VCu$_2$ (Cmcm) by r2SCAN meta-GGA => electronic density of states near the Fermi level (within about 0.4 eV) 0.755 states/eV per atom